{"compound": "β-Si3N4(0001) with 6.0 F and 6.0 NH per nm²", "system": "C atom (in C6H18N3Zr; bonded to 3 H and N; one of 6 alike) of reacted Zr(NMe2)4 (split into C6H18FN3Zr (with F from the slab, with no bond to the surface) and C2H6N (on Si)), coverage = 0.67/nm2", "method": "HSE06 ΔSCF on r2SCAN+rVV10 geometries", "remark": "its lab check passed, but had no case like this; other products may be lower", "C 1s binding energy (referenced to the vacuum level of the adsorbate-free surface, calibrated to one measured line) [eV]": 290.99}
{"compound": "hexagonal La2O3", "space_group": "P-3m1", "system": "Hf on La's site next to Sr on La's site, in its lowest form at each charge", "method": "DD-r2SCAN", "remark": "not checked against measurements", "P_min (q = 0), lowest principal value of the elastic dipole tensor P_ij (P > 0 for expansion) [eV]": -6.5, "intermediate eigenvalue of the elastic dipole tensor in charge state 0 (positive for lattice expansion) [eV]": -5.1, "P_1 in the 0 charge state (elastic dipole principal values ordered P_1 ≥ P_2 ≥ P_3, positive for dilatation of the crystal) [eV]": 1.8}
{"compound": "monoclinic (P21/c) HfO2 with La on 12.5% of the cation sites and compensating vacancies on 3.12% of the O sites, with the dopants filling adjacent cation planes in turn, normal to the polar phase's c axis", "system": "stress-free, Hf28La4O62 cell", "method": "r2SCAN+rVV10", "volumetric mass density [g/cm^3]": 9.574, "effective phonon frequency of the polar modes [1/cm]": 311}
{"compound": "wurtzite gallium nitride", "system": "Fe substitutional on Ga next to a B substitutional on Ga, charge -1, spin 2, about C1 symmetry, nucleus: B with 4 N at 1.59 to 1.70 Å, part of the defect, 3.13 Å from the atom with the most spin", "method": "HSE06 hybrid DFT", "remark": "in a test radical the isotropic part was over 25% off the all-electron value", "isotropic ¹¹B hyperfine coupling constant [MHz]": 0.56, "¹¹B anisotropic hyperfine constant b (A∥ = a + 2b) [MHz]": 0.78}
{"compound": "Cu diffusion along the Σ5 (001) twist grain boundary in fcc Al", "method": "r2SCAN meta-GGA", "remark": "this method missed its lab check; may depend on the cell's width", "activation energy Q for diffusion parallel to [310], incl. any defect formation [eV]": 0.98, "activation energy Q for diffusion parallel to [-130], incl. any defect formation [eV]": 0.98, "activation energy in the easiest direction minus the bulk value [eV]": -0.40, "E_a,gb(min) − E_a,bulk + ΔE_seg [eV]": -0.68}
{"compound": "the aqueous cleavage of the Si-Si bond of SiF3-SiH2F (a cluster model of silicon) by HF2⁻", "system": "3 further explicit waters, etchant at 1 mol/L, associative path", "method": "PBE0-D3(BJ)/SMD//B3LYP-D4", "remark": "this method missed its lab check", "ΔG(INT3, adduct) vs. separated reactants at 25 °C [kJ mol⁻¹]": -15.6, "Gibbs energy of the fourth transition state relative to the separated reactants (Si-Si breaks and H transfer, 25 °C) [kJ/mol]": 40.0, "G(product complex) − G(separated reactants) at 25 °C [kJ mol⁻¹]": -147.5}
{"compound": "reaction Ru(EtCp)2* → Ru(cyclo[C(CH2CH3)CCHCHCH])(EtCp)* + H* on Ru(10-15) precovered with 5.9 O per nm²", "system": "slab cell with a surface area of 1.69 nm²", "method": "harmonic transition-state theory on RPBE//rev-vdW-DF2", "remark": "the layer rearranges into a higher form than its reference, and a lower one may exist; an adsorbate's ring lies on the surface, and has nearly left its metal; an adsorbed state may be short-lived; the search may have missed a lower arrangement of the layer; may be too fast, as any rise to the separated fragments isn't counted; the reactant is unbound in this method, so this means little", "log10 of the forward rate coefficient in s⁻¹ at 200 °C": 7.9, "log10 of the forward rate coefficient in s⁻¹ at 300 °C": 8.9, "log10 of the forward rate coefficient in s⁻¹ at 400 °C": 9.6}
{"compound": "amorphous phase of In-Ga-Zn-O with 1:4:1 cation stoichiometry", "system": "O atom (bonded to 2 In and 1 Ga at 1.82 to 2.12 Å), melt-quench model no. 8, without defects", "method": "r2SCAN with semicore states", "remark": "such values missed their lab check; a learned potential made the glass", "NQCC C_Q for ¹⁷O [MHz]": 5.10}
{"compound": "Nb4N3", "space_group": "I4/mmm", "system": "Zr on Nb's site, the lowest of the inequivalent sites, rich limits set by the pure elements or spontaneous vacancies, ignoring other compounds", "method": "RPBE on r2SCAN geometries", "remark": "not checked against measurements", "dissolution energy of Zr from bulk Zr (Nb-rich) [eV]": -1.13, "dissolution energy of Zr from bulk Zr (N-rich) [eV]": -2.50}
{"compound": "cubic gallium phosphide", "system": "Ga-site vacancy next to an O substitutional on P, charge 0, spin 1, about C3v symmetry, nucleus: P with 4 Ga at 2.36 to 2.37 Å, 3.91 Å from the atom with the most spin, mean of 3 alike", "method": "HSE06 hybrid DFT", "remark": "the isotropic part lacks core polarization", "³¹P Fermi contact hyperfine constant [MHz]": 10.7, "anisotropic part of the ³¹P hyperfine tensor, (A∥ − a_iso)/2 [MHz]": 6.39}
{"compound": "amorphous InGaO_x (In/Ga = 1/5)", "system": "Ga atom (bonded to 4 O and 1 H; to 4 O without the defect; 1.73 Å from the defect) at an O vacancy holding one H (charge +1; as H on metal; the missing O was bonded to 1 In and 2 Ga; nearest metals Ga at 1.7 Å, Ga at 1.8 Å, In at 2.6 Å, Ga at 3.3 Å and In at 3.7 Å)", "method": "r2SCAN meta-GGA", "remark": "not checked against measurements; a learned potential made the glass; without the cell's charged background, about 0.2 eV higher per unit of positive charge; with the core hole its sign may differ", "Ga 1s binding energy shift in the initial-state approximation, relative to the Ga mean in the pristine film [eV]": 0.67, "initial-state chemical shift of the Ga 1s XPS binding energy from the same atom's defect-free value [eV]": 0.66}
{"compound": "β-silicon carbide", "system": "Mn substitutional on Si, total spin moment of 2 μB in the +1 charge state and 3 μB in the 0 charge state", "method": "r2SCAN meta-GGA", "remark": "such energies were too low in their lab check", "classical (Franck-Condon) emission energy for radiative electron capture at charge +1 [eV]": 0.29, "vertical optical transition energy for electron ionization at q = 0 [eV]": 0.98, "vertical PL energy, valence band hole captured by the defect at q = 0 [eV]": 0.74, "vertical photoionisation energy for hole release from charge state +1 [eV]": 1.44}
{"compound": "aqueous cleavage of the Si-Si bond of SiF2-Si on an edge of a ten-atom cage cut from silicon and capped with H, as on a (100) face (a cluster model of silicon) by acid hydrolysis with H3O⁺", "system": "3 further explicit waters, etchant at 1 mol/L, a second alternative to the lowest path found, direct path with no adduct", "method": "PBE0-D3(BJ)/SMD//B3LYP-D4", "remark": "this method missed its lab check; probably too high, as the hydronium must stay beside the bond", "Δ‡G at 25 °C (greatest increase from the reactants or any preceding local minimum) [kJ mol⁻¹]": 137.8}
{"compound": "α-cristobalite SiO2(101) with a single-silanol surface concentration of 4.9 × 10¹⁴ cm⁻²", "system": "reaction O-Al(iBu)2* + H → O-Al(iBu)* + isobutane (ligand's removal by a hydrogen atom; following O-H* + Al(iBu)3 → O-Al(iBu)2* + isobutane; the grafted Al is bonded to one O and one OH of the surface), A_cell = 1.63 nm²", "method": "r2SCAN+rVV10", "remark": "charges from the smooth valence density", "Bader charge on the reacting Al atom in the transition state [e]": 2.25, "Bader charge on the reacting C atom in the transition state [e]": -0.56, "Bader charge on the reacting H atom in the transition state [e]": -0.17}
{"compound": "otherwise hydrogen-covered, 2×1-reconstructed (001) surface of silicon", "system": "reaction CH3* + H* → CH4(g) (recombinative desorption) at facing atoms of two dimer rows (Si-CH3 and Si-H), A_cell = 2.36 nm²", "method": "rev-vdW-DF2//r2SCAN+rVV10", "remark": "r2SCAN+rVV10 missed its lab check on barriers", "energy barrier [eV]": 2.66, "back-reaction barrier from the surface-bound products [eV]": 0.67}
{"compound": "fluorinated (-111)-oriented slab of monoclinic HfO2 with 18.3 × 10¹⁴ fluorine atoms per cm²", "system": "reaction HfCl2* + F* + HCl(g) → HfCl3* + HF(g) at a top Hf atom (originally bonded to 6 F; already out on the surface, 6.3 Å from its lattice site), rebuilt surface geometry, in-plane cell area 1.31 nm²", "method": "r2SCAN+rVV10", "remark": "not checked against measurements; the surface has many rebuilt forms, and lower ones may exist; the surface is metastable, as it has a lower form", "reaction energy of the ligand uptake step [eV]": 0.26}